Simulation summary

| Formula | Case | Theory | Remark | Result |
|---|---|---|---|---|
| CH2CHCHCH2 adsorbed on the N/Ti termination of TiN(100) | - | rev-vdW-DF2 | this method missed its lab check | adsorption energy, with more negative values meaning stronger binding -1.10 eV; formation energy (reference species: CH4(g), H2(g)) 3.67 eV |
| C2H6 adsorbate on 4H-SiC(0001) with a complete Si–OH termination layer | coverage 1.02 × 10¹⁴ cm⁻², molecular state | RPBE-D3//r2SCAN+rVV10 | not checked against measurements; an idealized termination | Ead (negative values indicate attraction to the surface) -0.21 eV |
| Si2H6/MoSi2(10-11) (hexagonal phase, Si termination) | - | r2SCAN+rVV10//rev-vdW-DF2 | the same calculation in rev-vdW-DF2 missed its lab check | adsorption energy, with more negative values meaning stronger binding -0.36 eV; formation energy (reference species: SiH4(g), H2(g)) -0.24 eV |
| EtSH adsorbed on bare Si(100), with buckled dimers (p(2×2)) | coverage 0.85 per nm², intact | RPA@PBEsol//r2SCAN+rVV10 | the same calculation in CCSD(T)-corrected RPA+rSE missed its lab check; at best metastable, as a reacted form is lower in r2SCAN+rVV10 | Ead (negative values indicate attraction to the surface) -1.14 eV |
| CH4 adsorbed on a free monolayer of h-BN | coverage 0.74 per nm², intact | HSE06-D3//r2SCAN+rVV10 | not checked against measurements | Ead (negative values indicate attraction to the surface) -0.13 eV |
| atomic Cl adsorbed on Al-terminated RuAl(100) precovered with 5.6 CH3 per nm² | 1.07 nm² cell | r2SCAN+rVV10//rev-vdW-DF2 | the same calculation in rev-vdW-DF2 missed its lab check on clean surfaces | adsorption energy, with more negative values meaning stronger binding -3.79 eV; E_ads − E_ads(clean surface), positive if weaker 0.41 eV |
| CpH adsorbed on Si-terminated HfSi(210) (axes b < c < a) | - | rev-vdW-DF2 | this method missed its lab check | adsorption energy, with more negative values meaning stronger binding -1.17 eV; formation energy (reference species: CH4(g), H2(g)) 4.83 eV |
| MoCl5 adsorbed on the bare (111) facet of Rh | coverage 1.01 × 10¹⁴ cm⁻², molecular state | rev-vdW-DF2 | the same calculation in r2SCAN+rVV10 missed its lab check; the clean slab may have lower forms | Ead (negative values indicate attraction to the surface) -4.40 eV |
| H2 adsorbate on a distorted, bare cubic TaN(100) slab | coverage 0.65 × 10¹⁴ cm⁻², molecular state | RPBE | the same calculation in r2SCAN+rVV10 missed its lab check; the program warned about an electronic state; the thin slab distorts; the surface is metastable, as it has a lower form | Ead (negative values indicate attraction to the surface) -0.01 eV |
| NH3 adsorbed on bare Mo(110) | coverage 0.89 per nm², intact | RPBE | the same calculation in r2SCAN+rVV10 missed its lab check | Ead (negative values indicate attraction to the surface) -0.68 eV |
| adsorbed C2H4 on an isolated S-deficient MoS2 monolayer, one out of every 16 upper-face S atoms being absent | coverage 0.72 × 10¹⁴ cm⁻², molecular state | rev-vdW-DF2//r2SCAN+rVV10 | not checked against measurements | Ead (negative values indicate attraction to the surface) -0.23 eV |
| MeOH adsorbed on chlorinated rutile TiO2(110), with 2.6 terminal Cl and 2.6 bridging Cl per nm² | coverage 0.87 × 10¹⁴ cm⁻², molecular state | RPBE-D3//r2SCAN+rVV10 | not checked against measurements; depends on the slab's thickness | Ead (negative values indicate attraction to the surface) -1.14 eV |
| adsorbed Cl atom on the bare (100) surface of TiC | 0.82/nm² coverage | rev-vdW-DF2 | the same calculation in r2SCAN+rVV10 missed its lab check | Ead (negative values indicate attraction to the surface) -2.70 eV; adsorption energy with respect to 1/2 Cl2(g) -1.28 eV |
| pyridine adsorbed on hydroxylated β-Ga2O3(010), with 5.8 terminal OH and 5.8 bridging OH per nm² | coverage 0.73 × 10¹⁴ cm⁻², molecular state | rev-vdW-DF2//r2SCAN+rVV10 | not checked against measurements | Ead (negative values indicate attraction to the surface) -1.16 eV |
| N(CH3)3 adsorbed on Al-terminated Al3Ta(110) | - | rev-vdW-DF2 | this method missed its lab check | adsorption energy, with more negative values meaning stronger binding -1.08 eV; E_form (ref. CH4(g), NH3(g), H2(g)) 1.54 eV |
| EtOH adsorbed on α-cristobalite SiO2(101) with 4.9 F per nm² | coverage 0.61 × 10¹⁴ cm⁻², molecular state | RPA@PBEsol//r2SCAN+rVV10 | not checked against measurements | Ead (negative values indicate attraction to the surface) -0.35 eV |